Simulation summary

[r²SCAN] La5Cu2Au in I4/mcm: hydrostatic bulk modulus = 45.8 GPa
[r²SCAN] Ti4Ni3Rh in R-3m: hydrostatic bulk modulus = 168 GPa